Simulation summary

| compound | symmetry | system | theory | remark | result |
|---|---|---|---|---|---|
| Ni₅Pt₃Si₈ | Pm | neutral silicon interstitial, supercell of 32 atoms | PBEsol | - | density of states within about 0.4 eV of the Fermi level 0.301 states/eV per atom |
| NbTiSi₂ | Immm | - | PBEsol | - | density of states within about 0.2 eV of the Fermi level 0.486 states/eV per atom; mean Fermi velocity 5.356 10⁵ m/s |
| Pt₂Ni₂GeSi₃ | Pm | - | WC | doubtful: it includes the strain energy of another functional's geometry | energy of mixing from Pt4GeSi3 and Ni4GeSi3 in the Pm structure 20.47 meV/atom |
| 3C-SiC | - | phosphorus substitutional on carbon, x_P = 6.25% | PBE | doubtful | net spin moment of the cell 0.339 μB; largest spin moment on one atom 0.003 μB |
| Co₂MoVSi₂ | P4̄m2 | - | PBE | - | density 6.466 g/cm³; mean distance to the nearest neighbour 2.370 Å; mean distance from V to its 4 nearest neighbours 2.362 Å; mean distance from Mo to its 4 nearest neighbours 2.386 Å |
| delta-WN(112̄0) surface | - | film 10.0 angstroms in thickness | MACE-MPA-0 (machine-learned potential) | - | surface energy 2.25 J/m2 |
| ZnCdS₂ | P6₃mc | neutral cadmium on the zinc site, supercell of 32 atoms | HSEsol | - | computed widest gap near the Fermi level 2.291 eV; computed gap between filled and empty levels 2.291 eV |
| AlBaSi | P6̄m2 | - | WC | - | density of states within about 0.4 eV of the Fermi level 0.543 states/eV per atom |
| Cd2HgCl6 | C2/m | sheet, 2 layers | PBE+D3(BJ) | - | cleavage energy 0.20 J/m2 |
| NaBaP | P-62m | (10-10) surface, 13.6 Å film | B3LYP | - | computed band gap 1.45 eV |
| NaCl-type InP(001) surface | - | film 13.7 angstroms in thickness | PBEsol | - | mean distance to the nearest neighbour 2.698 Å; distance between the film's outermost nuclei 11.01 Å; shortest distance between two atoms 2.658 Å |
| AlOCl | Pmmn | sheet, 2 layers | PBE+D3(BJ) | - | cleavage energy 0.24 J/m2 |
| HfPtSi2 | Pmn21 | (010) surface, 22.8 Å film | PBE | doubtful: it includes the strain energy of another functional's geometry | surface energy 1.75 J/m2 |
| B1 InN(001) surface | - | film 9.4 angstroms in thickness | PBE+D3 | - | work function 4.32 eV |
| BiInO3 | Pnma | (100) surface, 12.2 Å film | PBE | - | electron affinity 3.85 eV |
| B2 RhFe(110) surface | - | film 8.4 angstroms in thickness | PBEsol | - | mean distance to the nearest neighbour 2.529 Å; distance between the film's outermost nuclei 6.396 Å; shortest distance between two atoms 2.486 Å |
| NbTiGe₂(010) surface | Cmmm | film 9.4 angstroms in thickness | PW91 | - | density of states within about 0.2 eV of the Fermi level 0.676 states/eV per atom |
| Ga₃InSe₄ | Cm | - | optB88-vdW | doubtful: it includes the strain energy of another functional's geometry | formation energy -0.54 eV/atom |
| AlBN2 | P-4m2 | neutral Al vacancy, 32-atom cell, from the pure elements | SCAN | doubtful: it includes the strain energy of another functional's geometry | formation energy 6.95 eV |
| alpha-CsHF2 | I4/mcm | (100) surface, 6.1 Å film | r2SCAN | - | electron affinity 0.71 eV |
| Pb2SSe | Cm | - | PET-OMAD-S (machine-learned potential) | - | formation energy -0.49 eV/atom |
| MgO | - | (110) film, ca. 12 Å thick | TPSS | - | electron affinity 2.24 eV |
| AlWN₂(112̄0) surface | P3m1 | film 5.9 angstroms in thickness | r2SCAN | - | electron affinity 3.43 eV |
| Sn4GeSeTe4 | R3m | (11-20) surface, 8.7 Å film | PBEsol | - | surface energy 0.32 J/m2 |